Simulation summary

## wolframite-type indium vanadate, Ti<sub>In</sub>, substitution level 1/4
GAM results
remark: doubtful: it includes the strain energy of another functional's geometry
substitution energy: -3.20 eV